Computed values

Zn2Sn2Sb3As (#5) | r2SCAN+rVV10 | average on-site harmonic force constant for zinc: 94 N/m | average on-site harmonic force constant for tin: 145 N/m | average on-site harmonic force constant for antimony: 136 N/m | average on-site harmonic force constant for arsenic: 144 N/m
CaSnWO6 (#163) | r2SCAN meta-GGA | average on-site harmonic force constant for calcium: 96 N/m | average on-site harmonic force constant for tin: 436 N/m | average on-site harmonic force constant for tungsten: 583 N/m | average on-site harmonic force constant for oxygen: 226 N/m
Ba5(PO4)3Br (#176) | r2SCAN meta-GGA | average on-site harmonic force constant for barium: 100 N/m | average on-site harmonic force constant for phosphorus: 981 N/m | average on-site harmonic force constant for oxygen: 298 N/m | average on-site harmonic force constant for bromine: 63 N/m
Y2WO6 (#19) | r2SCAN meta-GGA | average on-site harmonic force constant for yttrium: 215 N/m | average on-site harmonic force constant for tungsten: 653 N/m | average on-site harmonic force constant for oxygen: 222 N/m
Fe15Ni (#221) | r2SCAN meta-GGA | average on-site harmonic force constant for iron: 176 N/m | average on-site harmonic force constant for nickel: 161 N/m
YTeO3(NO3) (Cmce) | r2SCAN+rVV10 | average on-site harmonic force constant for yttrium: 223 N/m | average on-site harmonic force constant for nitrogen: 934 N/m | average on-site harmonic force constant for tellurium: 466 N/m | average on-site harmonic force constant for oxygen: 303 N/m
SrSnSiO5 (C2/c) | r2SCAN meta-GGA | average on-site harmonic force constant for strontium: 137 N/m | average on-site harmonic force constant for tin: 454 N/m | average on-site harmonic force constant for silicon: 680 N/m | average on-site harmonic force constant for oxygen: 272 N/m
Ca2FeN2 (C2/m) | r2SCAN meta-GGA | average on-site harmonic force constant for calcium: 121 N/m | average on-site harmonic force constant for iron: 253 N/m | average on-site harmonic force constant for nitrogen: 173 N/m